DFT results

crystal  space group  method  result
Zr2RuPdBi2  I-42d, No. 122  DFT (r2SCAN)  elastic constant (C11) 195 GPa; elastic constant (C12) 90.3 GPa; elastic constant (C13) 90.7 GPa; elastic constant (C33) 200 GPa; elastic constant (C44) 52.4 GPa; elastic constant (C66) 49.5 GPa
Sc4GaAsSe2  P2/m, No. 10  DFT (r2SCAN)  elastic constant (C11) 139 GPa; elastic constant (C12) 46.4 GPa; elastic constant (C13) 51.4 GPa; elastic constant (C22) 141 GPa; elastic constant (C23) 57.0 GPa; elastic constant (C33) 137 GPa
YCr6Si6  Amm2, No. 38  DFT (r2SCAN)  elastic constant (C44) 89.2 GPa; elastic constant (C55) 122 GPa; elastic constant (C66) 121 GPa
C10H8F3NO  P-1, No. 2  r2SCAN+rVV10  elastic constant (C44) 4.0 GPa; elastic constant (C55) 7.3 GPa; elastic constant (C66) 8.6 GPa; elastic constant (C14) 0.8 GPa; elastic constant (C15) -0.1 GPa; elastic constant (C16) -5.7 GPa
SrRh2GeAs  I4mm  DFT (r2SCAN)  elastic constant (C11) 171 GPa; elastic constant (C12) 60.1 GPa; elastic constant (C13) 60.8 GPa; elastic constant (C33) 68.6 GPa; elastic constant (C44) 54.8 GPa; elastic constant (C66) 69.4 GPa
ScIn2CrS6  R3, No. 146  DFT (r2SCAN)  elastic constant (C15) -0.3 GPa
TaNi5  Cmmm, No. 65  DFT (r2SCAN)  elastic constant (C44) 128 GPa; elastic constant (C55) 132 GPa; elastic constant (C66) 131 GPa
Ba3Y2O6  Pbam, No. 55  DFT (r2SCAN)  elastic constant (C44) 23.7 GPa; elastic constant (C55) 29.9 GPa; elastic constant (C66) 36.4 GPa